Calculated properties

Compound; Space group; System; Theory; Remark; Result
GaSb; -; ε_biax = +3% in the (001) plane; SevenNet-0 (machine-learned potential); -; volume 30.8 Å³ per atom
GePb3C6; Cm; -; RPBE; doubtful: it includes the strain energy of another functional's geometry; formation energy 0.96 eV per atom
TiSSe; -; 2D sheet, using the SnSSe cell parameters; WC; -; electron affinity 5.51 eV
NbW; P21/m; at 12 GPa; PBE; -; volume 16.2 Å³ per atom